DFT results

Nb4C2SeSTe2 (space group Cm); r2SCAN+D3(BJ); wavenumber of the lowest-lying optical phonon at the Brillouin zone centre (negative if imaginary) 95.08 cm-1